Calculated properties

acetylacetonate (acac*) → CH3C(O)CHC(CH2)O* + H* over Al-terminated Ni2Al3(10-11), acac: acetylacetonate
functional: RPBE//rev-vdW-DF2
remark: not checked against measurements
reaction energy (each species adsorbed separately): -0.50 eV

rutile GeO2 in P42/mnm, vacancy of O next to interstitial H, charge +1, atom: Ge with 5 O at 1.79 to 1.86 Å, 2.1 Å from the defect
functional: r²SCAN ΔSCF
remark: such values missed their lab check; the H fills the vacancy
core-level Ge 2p binding-energy shift (relative to the perfect crystal): 0.52 eV
initial-state part of the Ge 2p shift (relative to the perfect crystal): 0.62 eV
final-state (screening) part of the Ge 2p shift (relative to the perfect crystal): -0.10 eV

wurtzite aluminum nitride in P63mc, #186, Os_Al center, charge -2, spin 3/2, about C3v symmetry, nucleus: Al with 4 N at 1.82 to 1.93 Å, 2.84 Å from the atom with the most spin, mean of 3 alike
functional: DD-PBE0 on HSE06 geometries
remark: the isotropic part lacks core polarization
isotropic ²⁷Al hyperfine coupling a: 3.74 MHz
axial ²⁷Al hyperfine coupling b (A∥ = a + 2b): 0.65 MHz

beta-silicon nitride, H_i–Ti_Si, total magnetization (μB): 0 for q = -1, 1 for q = -2
functional: HISS
remark: this method missed its lab check
transition level above valence band (-1/-2): 4.78 eV
transition level below conduction band (-1/-2): 1.85 eV

Sn-doped monoclinic HfO2 (P21/c) with 6.25% of cation sites substituted, +2% biaxial strain relative to the polar phase's (001) plane, lowest-energy orientation for this phase, one Hf30Sn2O64 SQS cell
functional: r²SCAN+rVV10
remark: not checked against measurements
energy relative to the polar Pca21 film: -70.7 meV per formula unit

reaction of Rh(CH3O)F5 with CH3OH to form Rh(CH3O)2F4 and HF in the gas phase
functional: ωB97M-V//ωB97X-D3(BJ)
remark: this method missed its lab check on activation energies; spin-contaminated; a ground state's spin is unsure
activation enthalpy at 298 K (from separated reactants, doublet path): 47.6 kJ/mol

amorphous InGaZnO_x (In/Ga/Zn molar ratio 1/1/4), In atom (neighbours O at 2.07, 2.13, 2.15, 2.16 and 2.36 Å; nearest metal Zn at 3.03 Å; 4.94 Å from the defect) at an O vacancy (charge +1; the missing O was bonded to 4 Zn; nearest metals Zn at 1.8 Å, Zn at 2.1 Å, Zn at 3.1 Å, Zn at 3.2 Å and In at 3.4 Å)
functional: r²SCAN
remark: a learned potential made the glass; it may ionize in a larger cell; this form is never the stable one in HSE06
net s spin on the atom (in its PAW sphere): 0.004 electrons
net p spin on the atom (in its PAW sphere): 0.001 electrons
net d spin on the atom (in its PAW sphere): 0.000 electrons

amorphous Ga-Zn oxide (Ga:Zn = 5:1), O atom (bonded to 3 Ga; 3.28 Å from the defect) at interstitial H (charge -1; as a hydroxyl; nearest metals Zn at 2.5 Å, Ga at 2.5 Å, Ga at 2.5 Å, Ga at 2.6 Å and Ga at 2.8 Å)
functional: r²SCAN
remark: such values missed their lab check; a learned potential made the glass; metals trap two of the electrons; includes a lasting rearrangement of the glass
quadrupole coupling C_Q of ¹⁷O: 4.45 MHz
field-gradient asymmetry η: 0.53

amorphous oxide of In and Ga in the atomic ratio 1:1, O atom (bonded to 1 In and 2 Ga; 2.53 Å from the defect) at interstitial H (charge +1; as a hydroxyl; nearest metals In at 2.7 Å, In at 2.7 Å, In at 2.8 Å, Ga at 3.0 Å and Ga at 3.4 Å)
functional: LAK on r²SCAN geometries
remark: such values missed their lab check; a learned potential made the glass
quadrupole coupling C_Q of ¹⁷O: 5.43 MHz

amorphous InGaZnO4 of low density (4.75 g/cm³), Zn atom (bonded to 4 O; 3.18 Å from the defect) at an O vacancy (charge +2; the missing O was bonded to 1 In and 3 Zn; nearest metals Zn at 2.0 Å, Zn at 2.5 Å, In at 2.5 Å, Zn at 2.9 Å and Zn at 3.2 Å)
functional: HSE06 on r²SCAN geometries
remark: such values missed their lab check; a learned potential made the glass
quadrupole coupling C_Q of ⁶⁷Zn: 38.2 MHz

m-ZrO2(-111) fluorinated to 18.0 F per nm², reaction Zr* + 4 F* + Hhfac(g) → Zr vacancy + ZrF3(hfac)(g) + HF(g) at a top Zr atom (originally bonded to 6 F; already out on the surface, 6.4 Å from its lattice site), 1.33 nm² supercell with the surface rebuilt
functional: rev-vdW-DF2//r²SCAN+rVV10
remark: r2SCAN+rVV10 missed its lab check on which materials etch; the surface has many rebuilt forms, and lower ones may exist; the surface is metastable, as it has a lower form
overall reaction energy per atom removed: 2.03 eV

α-cristobalite SiO2(101) with 4.9 single silanols per nm², reaction O-SiH2I* + H2O2 → O-SiHI(OH)* + H2O (oxidant's insertion; following O-H* + SiH2I2 → O-SiH2I* + HI; the grafted Si is bonded to one O of the surface), 1.63 nm² cell
functional: transition-state theory on r²SCAN+rVV10
remark: not checked against measurements; a lower path may exist; other bonds change too
log10 of the rate of crossing the barrier in s⁻¹ (from the gas at 1 Torr, per free site, 100 °C): 3.5
log10 of the rate of crossing the barrier in s⁻¹ (from the gas at 1 Torr, per free site, 200 °C): 2.9
log10 of the rate of crossing the barrier in s⁻¹ (from the gas at 1 Torr, per free site, 300 °C): 2.6
log10 of the rate of crossing the barrier in s⁻¹ (from the gas at 1 Torr, per free site, 400 °C): 2.4
log10 of the rate constant of crossing the barrier in s⁻¹ (from the adsorbed state, 100 °C): 5.7
log10 of the rate constant of crossing the barrier in s⁻¹ (from the adsorbed state, 200 °C): 7.0

amorphous oxide of Ga and Zn in the atomic ratio 1:1, Ga atom (neighbours O at 1.81, 1.85 and 1.86 Å; H at 1.80 Å; nearest metal Zn at 2.86 Å; 1.65 Å from the defect) at an O vacancy holding one H (charge 0; as H on metal; the missing O was bonded to 2 Ga and 1 Zn; nearest metals Ga at 1.7 Å, Ga at 1.9 Å, Zn at 2.3 Å, Zn at 3.0 Å and Zn at 3.3 Å)
functional: r²SCAN
remark: a learned potential made the glass; it may ionize in a larger cell; this form is never the stable one in HSE06
net s spin on the atom (in its PAW sphere): 0.045 electrons
net p spin on the atom (in its PAW sphere): 0.049 electrons
net d spin on the atom (in its PAW sphere): 0.011 electrons

reaction Rh(cod)(Cp)* + O* → Rh(Cp)* + cyclo[CH(O)CH2CH2CHCHCH2CH2CH]* on Rh(211) precovered with 7.9 O per nm², 1.78 nm² cell, cod: 1,5-cyclooctadiene
functional: r²SCAN+rVV10//rev-vdW-DF2
remark: the same calculation in rev-vdW-DF2 missed its lab check on clean surfaces' barriers; the surface itself rearranges; the layer rearranges into a higher form than its reference, and a lower one may exist; an adsorbate's ring lies on the surface, and has nearly left its metal; the barrier may be too high, as the path starts above the reactants' lowest state; the barrier may be too low, as DFT didn't follow the whole path; DFT didn't follow the whole path; the slab's lower magnetic state isn't used
activation barrier from the separately adsorbed reactants: 2.11 eV

β-gallium(III) oxide in C2/m, #12, v_O–Be_Ga, CN(Ga site) = 6 O at 2.00 Å on average, CN(O site) = 3 Ga at 1.87 Å on average, total moment 1 μ_B in the 0 charge state and 0 μ_B in the -1 charge state, using the metastable structure of the 0 charge state
functional: HSE
remark: one charge is never the lowest (negative U); the host also self-traps holes; such energies were too low in their lab check
vertical emission energy if radiative (hole capture at charge -1): 1.11 eV
vertical photoionization energy (hole release from charge 0): 3.77 eV

amorphous InGaZnO_x (In/Ga/Zn molar ratio 1/4/1), O atom (bonded to 3 Ga at 1.82 to 2.03 Å), quenched, defect-free, sample ID 3
functional: LAK on r²SCAN geometries
remark: such values missed their lab check; a learned potential made the glass
quadrupole coupling C_Q of ¹⁷O: 3.50 MHz

an extra Co atom in amorphous MgAl2O4, mean over cells' lowest sites
functional: r²SCAN
remark: not checked against measurements; a learned potential made the glass; inside a band
transition level above valence band (+3/+2): -0.14 eV

interstitial O in amorphous In-Ga oxide (In:Ga = 1:5), at a site where it rests at charge 0 as a peroxide ion, with O bonded to Ga at 2.00 Å, Ga at 2.02 Å, and O bonded to Ga at 1.86 Å, In at 2.52 Å, Fermi level at the conduction band minimum, against ½O2
functional: HSE
remark: a learned potential made the glass; not checked against measurements, and a related check on crystals missed; one site in one model; includes a lasting rearrangement of the glass
formation energy (charge -2): -1.66 eV

tantalum disilicide in P6222, #180, interstitial O diffusion
functional: PBEsol on rescaled r²SCAN geometries
remark: not checked against measurements; reaching this path from the most stable site may cost more; by separate channels that join only at a higher energy
migration barrier for diffusion within the (001) plane (without zero-point energy): 0.49 eV
migration barrier for diffusion within the (001) plane (with zero-point energy from r2SCAN): 0.48 eV

bare tetragonal SrTiO3(001), SrO-ended, ordered monolayer of the sulfonic acid C12H26O3S (R-SO3H → RSO3* + H*, R = dodecyl, H* on a surface anion), surface density 3.3 molecules per nm², 1 in each cell
functional: BEEF-vdW on rev-vdW-DF2 geometries
remark: not checked against measurements
reaction energy per molecule (from the uncoated surface and the gas, negative if favourable): -3.47 eV

RuAl(110)/FE-Hf0.5Zr0.5O2(001) (Pca2_1)/RuAl(110) junction at zero bias (short circuit), 8 cation planes thick, ordered alloy, CsCl-type RuAl strained to fit the film, abrupt single-domain model, polarization counted from cubic fluorite, with 1/2 O added and 1/2 H added for each outermost cation at its top interface, polarized away from the top interface, planes counted from the interface that the polarization points away from
functional: r²SCAN+rVV10
remark: not checked against measurements
mean cation Bader charge in cation plane 7: 2.66 e
mean cation Bader charge in cation plane 8: 2.34 e

bixbyite-structure Y2O3(111) after fluorination, 9.3 F·nm⁻², etch step *YF3 + HF(g) → *YF3-F + H (on 1 O), where F is shared with Y (HF splitting its H-F bond), 1.94 nm² surface cell
functional: HSE06-D3(BJ)//r²SCAN+rVV10
remark: one edge is a state of the slab's back; the surface has many forms, and lower ones may exist
calculated gap of the thin slab with its surface states (before the step): 4.44 eV
highest occupied level of the slab (before the step, relative to vacuum): -6.30 eV
lowest unoccupied level of the slab (before the step, relative to vacuum): -1.87 eV
calculated gap of the thin slab with its surface states (at the transition state): 4.45 eV
calculated gap of the thin slab with its surface states (with the products adsorbed): 4.45 eV

Ca substituting for W in free-standing monolayer 2H-WS2
functional: r²SCAN+rVV10
remark: depends on the cell's size; such values missed their lab check
transition level above valence band (+1/0): -0.08 eV
transition level below conduction band (+1/0): 2.05 eV
transition level relative to the vacuum level (+1/0): -6.03 eV

amorphous In-Ga-Zn oxide (In:Ga:Zn = 2:1:3), O atom (bonded to 3 In and 1 Zn at 1.99 to 2.37 Å), defect-free, quenched sample 3
functional: r²SCAN with semicore states
remark: such values missed their lab check; a learned potential made the glass
quadrupole coupling C_Q of ¹⁷O: 2.18 MHz

MnCl2 (10-14) surface, reaction Mn* + PF3(g) → Mn(PF3)* at a top Mn atom (originally bonded to 5 Cl), 1.58 nm² surface cell
functional: r²SCAN+rVV10
remark: not checked against measurements
reaction energy of the ligand's uptake: -0.47 eV

bare CoSi2(111), ending in a Si-Co-Si trilayer, C atom (bonded to H and 2 C; one of 4 alike) of intact adsorbed HfCp(NMe2)3, coverage 0.91 per nm²
functional: RPBE ΔSCF on r²SCAN+rVV10 geometries
remark: its lab check passed, but had no case like this; partly dissociated, with a bond stretched by over 18%; the hole is probably overscreened in this small cell; a charge-transfer final state, so the main line may lie higher
core-level C 1s binding energy (from the Fermi level, calibrated to one measured line): 284.01 eV

corundum (aluminum oxide), Sn_Al center, total magnetization (μB): 1 for q = 0, 0 for q = -1
functional: HISS
remark: one charge is never the lowest (negative U)
mass-weighted displacement ΔQ between the charge states (0/-1): 2.40 amu^½ Å
largest displacement of an atom between the charge states (0/-1): 0.18 Å

4H-SiC in P63mc, Be on Si's site next to N on C's site, 4H polytype, charge 0, spin 1/2, on the hexagonal site of C and the hexagonal site of Si, about Cs symmetry, nucleus: C with 4 Si at 1.89 to 1.91 Å, 2.98 Å from the atom with the most spin, mean of 2 alike
functional: HSE
principal ¹³C hyperfine value (smallest in size): 4.81 MHz
principal ¹³C hyperfine value (middle in size): 5.04 MHz
principal ¹³C hyperfine value (largest in size): 23.8 MHz
core-polarization part of the isotropic ¹³C hyperfine coupling: -6.90 MHz

Ge-Ge bond cleavage in Ge(OH)2F-GeH3 (a cluster model of germanium) by HF2⁻ in aqueous solution, 3 additional explicit water molecules, 1 M etchant, associative mechanism
functional: PBE0-D3(BJ)/SMD//B3LYP-D4
remark: this method missed its lab check; in ωB97M-V/SMD it lies below a neighboring minimum, so is no barrier from that side
Gibbs energy of the fourth transition state relative to the separated reactants (H transfer, 25 °C): 120.3 kJ/mol

m-zirconium dioxide, As_O center, O sublattice position coordinated by 3 Zr atoms, mean separation 2.09 Å, total spin magnetization 1 μB (charge state +6), 0 μB (charge state +5), metastable state of the +5 defect
functional: HSE
remark: it has rearranged away from the named sites; one charge is never the lowest (negative U); an unsure charge correction
transition level above valence band (+6/+5): 1.08 eV
transition level below conduction band (+6/+5): 4.21 eV

rhodium silicide in Pnma, #62, interstitial Br diffusion, ground state Br_Si with the Si atom pushed out, slow axis [100]
functional: PBEsol + harmonic transition-state theory on rescaled r²SCAN geometries and vibrations
remark: not checked against measurements; the lowest interstitial has a host atom off its site, which may take a high barrier to reach; the small cell strains the interstitial, raising its energy; the small cell strains the saddle, raising its energy; a lower path may have been missed; most of the impurity would be trapped at vacancies, so a measured diffusivity would be lower
log10 of the diffusivity in m²/s (100 °C): -37.5
log10 of the diffusivity in m²/s (400 °C): -23.9
log10 of the diffusivity in m²/s (800 °C): -17.6
activation energy of diffusion (Arrhenius slope at 400 °C): 2.26 eV
log10 of the diffusion prefactor D0 in m²/s (400 °C): -7.0

CuAu-type InGaAs2, Cr_Ga center, total magnetization (μB): 3 for q = 0, 4 for q = -1
functional: r²SCAN
remark: one charge would lose its carrier to a band; such barriers missed their lab check, and real ones can be far lower
Marcus capture barrier (electron capture at charge 0): 0.18 eV
Marcus capture barrier (hole capture at charge -1): 0.23 eV